First-principles data

Within PBEsol on r2SCAN geometries, amorphous Al2SiO5 with one added La atom (EF at midgap) (remark: not checked against measurements; a learned potential made the glass) is found to have a most stable charge state of 3 e.

Hg3Ca5 in I4/mcm (r²SCAN geometry) was studied in HSE06 + Boltzmann transport with a constant mean free path (remark: the same calculation in r2SCAN missed its lab check), where its ordinary weak-field Hall coefficient at 295 K (negative if electron-like) (field along a) equals -3.54 ×10⁻¹⁰ m³/C, its ordinary weak-field Hall coefficient at 295 K (negative if electron-like) (field along c) equals -3.02 ×10⁻¹⁰ m³/C and its ordinary weak-field Hall coefficient at 295 K (negative if electron-like) (averaged over directions) equals -3.37 ×10⁻¹⁰ m³/C.

Within scalar-relativistic r2SCAN, the isolated neutral Cr–Mo diatomic system (lowest-energy electronic state found) is found to have a highest occupied orbital energy (0.6 Å apart) of -2.64 eV, a highest occupied orbital energy (0.7 Å apart) of -3.77 eV, a highest occupied orbital energy (0.8 Å apart) of -3.95 eV, a highest occupied orbital energy (0.9 Å apart) of -3.86 eV, a highest occupied orbital energy (1 Å apart) of -3.79 eV and a highest occupied orbital energy (1.1 Å apart) of -3.76 eV.

Within transition-state theory on ωB97M-V//r2SCAN+rVV10, tricarbonyl(trimethylenemethane)ruthenium adsorbed on a full inhibitor layer of butyltrihydroxysilane (bound by Si(nBu)(OH)3 → SiC4H11O3* + H*; 2.8 per nm²) on SiOCH model surface of methylated a-SiO2 (2.8 Si-CH3/nm², 1.4 OH/nm²) (lateral cell area 1.45 nm², under 10 Pa of gas) (remark: not checked against measurements; one patch of a glass that a learned potential made; the slab may have a lower form; with estimated vibrations) is found to have a log10 of the equilibrium fractional coverage by the intact molecule, ignoring reactions (250 °C) of -8.0.

adsorbed CHNH2 on Si-terminated tetragonal MoSi2(112) was studied in RPBE//rev-vdW-DF2 (remark: the same calculation in rev-vdW-DF2 missed its lab check; the surface itself rearranges), where its formation energy (against CH4(g), NH3(g) and H2(g)) equals 1.89 eV.

Within ωB97M(2) with measured sublimation enthalpies, the reaction Ir(acac)(CO)2(g) + 5/2 H2(g) → Ir(s) + 4 CO(g) + 3 CH4(g) (acac: acetylacetonate) (remark: the same calculation in ωB97M-V missed its lab check) is found to have a reaction enthalpy at 298 K of 0.53 eV.

Within r2SCAN-D4/SMD//B3LYP-D4, the aqueous cleavage of the Zn-O bond of Zn(OH)(H2O)2-OZn(OH)(H2O)2 (a cluster model of an oxide of In, Ga, Zn or Sn, such as IGZO or ITO) by HF2⁻ with NH4⁺ (extra explicit H2O: 3, etchant: 1 mol/L, preassociated, pathway: metal binds incoming ligand first) (remark: this method missed its lab check; the metal has fewer neighbors than in many solids, so may react far more easily than its film; the metal may hold too few waters; ωB97M-V's barriers on metals are below measured ones; forms with a further bridge, which can be much lower, were left out) is found to have a Gibbs energy barrier at 25 °C (largest rise from the reactants or any minimum reached first, even off the path) of 36.5 kJ/mol and a log10 of the Eyring rate per bond in s⁻¹ (25 °C, 1 mol/L of preassociated etchant) of 6.4.

Within DD-PBE0 on HSE06 geometries, phosphorus at the carbon position next to a carbon vacancy in 4H-SiC (4H polytype, charge +2, spin 1/2, on the quasi-cubic site of C and the quasi-cubic site of C, about C1 symmetry, nucleus: Si with 3 C at 1.87 to 1.91 Å and 1 Si at 2.63 Å, 3.31 Å from the atom with the most spin) (remark: the isotropic part lacks core polarization) is found to have an isotropic ²⁹Si hyperfine coupling a of -27.5 MHz and an axial ²⁹Si hyperfine coupling b (A∥ = a + 2b) of -8.44 MHz.

dissociative electron capture by SbI to give Sb + I⁻ in the gas phase was studied in r2SCAN-D4//ωB97X-D3(BJ) (remark: not checked against measurements), where its thermochemical threshold energy at 0 K equals -0.81 eV.

Interstitial fluorine in rhombohedral TiBaO3 was studied in HSE06 hybrid DFT, where its distance from the F atom to its nearest neighbour, Ti (charge +1) equals 2.08 Å and its distance from the F atom to its nearest neighbour, Ti (charge -1) equals 2.13 Å.

Within ωB97M-V//ωB97X-D3(BJ), the gas-phase dissociative electron attachment e⁻ + RuCl3Br → RuCl2Br⁻ + Cl (remark: not checked against measurements; a ground state's spin is unsure) is found to have a thermochemical threshold energy at 0 K of -1.48 eV.

SiClN(C(CH3)(NCH3))(CH3) adsorbed on Si-terminated MnP-type RhSi(011) (axes b < a < c) was studied in rev-vdW-DF2, where its net Bader charge on the adsorbate equals 0.21 e, its work function change on adsorption (one adsorbate per 1.58 nm²) equals -1.05 eV and its highest harmonic wavenumber of the adsorbate equals 3086 cm-1.

The reaction O-H* + Hf(NMe2)4 → O-Hf(NMe2)3* + HNMe2 (Hf(NMe2)4 = tetrakis(dimethylamido)hafnium) at a full inhibitor layer of trimethoxy(propyl)silane (bound by Si(nPr)(OMe)3 + H* → SiC5H13O2* + CH4O; 2.0 per nm²), less one molecule per cell, on OH-terminated amorphous TiO2 (4.1 OH nm⁻²) (lateral cell area 1.46 nm², under 10 Pa of gas) was studied in transition-state theory on r2SCAN+rVV10 (remark: not checked against measurements; from a constrained structure, not a true saddle; one patch of a glass that a learned potential made; with estimated vibrations), where its Arrhenius activation energy of the reaction from the adsorbed state (250 °C) equals 0.05 eV, its log10 of the prefactor of the reaction from the adsorbed state in s⁻¹ (250 °C) equals 9.2, its log10 of the rate constant of the reaction from the adsorbed state in s⁻¹ (250 °C) equals 8.8, its log10 of the reverse rate constant in s⁻¹ (250 °C) equals 2.1 and its log10 of the reaction probability per collision (250 °C) equals -2.6.

Within r2SCAN+rVV10, SiH2I2 adsorbed on Si(111), with one H on each top Si atom (coverage 0.87 per nm², intact) is found to have a deformation energy of the surface of 0.00 eV, a deformation energy of the adsorbate of 0.00 eV, an interaction energy of the deformed adsorbate and surface of -0.30 eV, a nonlocal dispersion term of the adsorption energy of -0.25 eV, a zero-point energy change on adsorption of 0.01 eV and a highest harmonic wavenumber of the adsorbate of 2258 cm-1.

TiI4 adsorbed on Si0.5Ge0.5(100)-(2×1), with one H on each dimer atom (coverage 0.82 per nm², intact) was studied in ωB97M-V//r2SCAN+rVV10 (remark: not checked against measurements; one random arrangement of the alloy), where its adsorption energy (negative if bound) equals -0.64 eV.

the gas-phase dissociative electron attachment e⁻ + Mg(CF3)2 → Mg(CF3)⁻ + CF3 was studied in ωB97M-V//ωB97X-D3(BJ) (remark: not checked against measurements), where its thermochemical threshold energy at 0 K equals 1.26 eV.